Computed values

We ran PBEsol on Cs2Tl2Br3Cl3 [Fmm2] (+1.6% uniaxial strain along [010]) and found that its calculated band gap is 0.5 eV.

When ordered InSb0.5As0.5 [P-4m2] is calculated with r2SCAN, the volume is 32 Å³ per atom.

When Hf3Nb3C4 [P3m1] is calculated with r2SCAN, the formation energy is -0.7 eV per atom.

We ran PBEsol on ordered Ge0.25Si0.75 [Cm] (-1% biaxial strain parallel to (001)) and found that its lattice constant a is 19.98 Å, its lattice constant b is 3.851 Å, its lattice constant c is 6.748 Å, its density is 3.186 g/cm³, its mean distance to the nearest neighbour is 2.353 Å and its shortest distance from Si to its first shell of neighbours is 2.337 Å.

When MoVP2 [Imm2] is calculated with PBE, the volume is 14 Å³ per atom.

We ran PBEsol on MoCoSi [F-43m] (-1% biaxial strain parallel to (001)) and found that its calculated band gap is 0.0 eV.

When Fe3Co7 [Amm2] (+2% biaxial strain parallel to (001)) is calculated with EAM (force field), the volume is 11 Å³ per atom.

We ran HSE06 on Mg2CdZnO4 [P4/mmm] (-1.5% biaxial strain parallel to (001)) and found that its calculated smallest direct gap is 4.000 eV.

We ran PBEsol on Mg3CdZn2O6 [P3m1] (pressure: 7.5 GPa) and found that its change in volume is -4.116 %.

When ordered W0.25Mo0.75S2 [Pmm2] (+1% biaxial strain parallel to (010)) is calculated with PBE+D3(BJ), the lattice constant a is 3.183 Å, the lattice constant b is 12.04 Å, the lattice constant c is 5.512 Å, the density is 5.723 g/cm³, the mean distance to the nearest neighbour is 2.407 Å and the shortest distance from W to its first shell of neighbours is 2.405 Å.

We ran rev-vdW-DF2 on α-SeBr and found that its calculated smallest direct gap is 1.320 eV.

When MnPtNi2 [Cmmm] is calculated with LDA (VWN) (remark: not the ground state), the magnetic moment is 1.2 μB per atom.

Experimentally, unstrained BaTiO3 (P4mm) has an electron mass of 6.5 m_e. We ran r2SCAN on cubic BaTiO3 [Pm-3m] ((001) biaxial strain, ε_∥ = +1.5%, ε_⊥ = 0) and found that its electron effective mass is 0.64 electron masses.

We ran PBE on Mn2PBr [R3m] (pressure: 2 GPa) (remark: not the ground state) and found that its volume is 20 Å³ per atom.

We ran PBE on rutile TiO2 [P42/mnm] (+1.5% biaxial strain in the (001) plane, other dimensions held) and found that its lowest optical phonon at the zone centre (negative if imaginary) is -156.1 cm⁻¹.

When Cu6ZnBi [Pmm2] (+1% biaxial strain in the (010) plane) is calculated with r2SCAN, the density of states within about 0.2 eV of the Fermi level is 0.278 states/eV per atom, the energy relative to the unstrained cell is 0.717 meV/atom and the mean in-plane stress, positive in tension is 0.973 GPa.